First-principles data

B-Ta2O5 in C2/c, substitutional Pd on the Ta site (Pd_Ta); r²SCAN with HSE06 band edges; unpaired electron count at charge -4 1
CoBO3 in R-3c, N on O's site; r²SCAN with HSE06 band edges; unpaired electron count at charge +1 0.00; unpaired electron count at charge 0 1; unpaired electron count at charge -1 0.00